r2SCAN meta-GGA predicts that FeRuP4 in P2/m has a D_calc of 5.70 g/cm3, an energy relative to competing phases of 22 meV per atom and a cohesive energy of 4.62 eV per atom. DFT (PBE) gives LiErO2 in I41/amd a D_calc of 6.79 g/cm3 and an energy relative to competing phases of 16 meV per atom. r²SCAN+D4 predicts that iodine monochloride (ICl) in P2_1/c has a D_calc of 3.86 g/cm3 and an energy relative to competing phases of -5 meV per atom. In the lab, it shows a density of 3.66 g/cm³ (β, 273 K). r2SCAN meta-GGA gives Ti2HgN in P6_3/mmc a D_calc of 9.10 g/cm3, an energy relative to competing phases of -47 meV per atom, a cohesive energy of 4.80 eV per atom and a N(E_F) of 0.46 per eV per atom. r2SCAN meta-GGA predicts that NaLiSb2O4 in P-1 has a D_calc of 4.22 g/cm3 and a cohesive energy of 4.04 eV per atom. r²SCAN+U predicts that NiRuAsO6 in P312 has a D_calc of 5.96 g/cm3. r²SCAN+rVV10 gives CsMg4As3 in P4/mmm a D_calc of 3.56 g/cm3 and a cohesive energy of 2.98 eV per atom. r²SCAN+rVV10 gives NaV2F6 in C2/m a D_calc of 3.53 g/cm3 and a cohesive energy of 5.01 eV per atom.